DFT results

| formula | system | method | remark | C_Q (e²qQ/h) of ¹¹⁵In [MHz] | EFG tensor asymmetry |
|---|---|---|---|---|---|
| am-InGaZnO$_4$ | In atom (bonded to 6 O; 3.87 Å from the defect) at interstitial H (charge -1; as H on metal; nearest metals Zn at 1.6 Å, In at 2.1 Å, Zn at 2.8 Å, In at 3.0 Å and Ga at 3.3 Å) | r2SCAN meta-GGA | such values missed their lab check, which had only other elements; a learned potential made the glass; usually not the lowest form at this charge | 290 | 0.55 |